Calculated properties

* H2 on IrSi(011) (axes b < a < c), Si termination, precovered with 8.9 Cl per nm², 1.57 nm² of surface per periodic cell: rev-vdW-DF2 smallest bond length between H of the adsorbate and Ir of the surface 1.81 Å, H-H bond length of the adsorbed species 0.87 Å